{"compound": "silicon", "system": "complex formed by a substitutional Pt atom and a monovacancy, most stable geometry for each charge state", "method": "hybrid DFT (HSE06)", "relaxation volume of the defect with charge -2, electron chemical potential at the VBM [Å3]": -41.3, "relaxation volume for q = -2, EF at the CBM [Å3]": -35.7, "slope of defect formation energy vs. (001) biaxial tensile strain, charge state -2, Fermi level at VBM [meV/%]": 318, "minimum ∂E_form/∂ε over orientations, uniaxial tension along [110] with lateral relaxation, charge state -2, Fermi level at Ev [meV/%]": 72, "strain coefficient of the formation energy (tension positive) for uniaxial loading along [110] with free lateral relaxation, most positive over orientations, charge -2, Fermi level at EV [meV/%]": 226}
{"compound": "MnP-type nickel monosilicide", "space_group": "Pnma", "system": "F in an interstitial position, at the energy minimum of the migration path", "method": "DFT-PBEsol", "remark": "a rival form or path lies close; not checked against measurements", "Ω_rel [Å3]": 15.4}
{"compound": "monoclinic HfO2", "space_group": "P21/c", "system": "interstitial Au, in its lowest form at each charge", "method": "DD-r2SCAN", "remark": "not checked against measurements", "relaxation volume of the defect with charge +3, electron chemical potential at the VBM [Å3]": 13.2, "relaxation volume for q = +3, EF at the CBM [Å3]": 17.0, "slope of defect formation energy vs. (001) biaxial tensile strain, charge state +3, Fermi level at VBM [meV/%]": -262, "dE^f/dε under [100] uniaxial tension, charge state +3, EF = EV [meV/%]": -62}
{"compound": "rutile germania", "space_group": "P42/mnm", "system": "complex formed by N at the O position and an O vacancy defect, at the energy minimum of the migration path", "method": "DFT (r2SCAN)", "remark": "a rival form or path lies close; not checked against measurements", "relaxation volume of the defect with charge +1, electron chemical potential at the VBM [Å3]": 3.7, "relaxation volume for q = +1, EF at the CBM [Å3]": 11.9}